Calculated properties

formula & theory & computed smallest valence-to-conduction band gap at the same k-point [eV] \\
\hline
alpha-SrSiO$_{3}$ & r²SCAN50 & 9.705 \\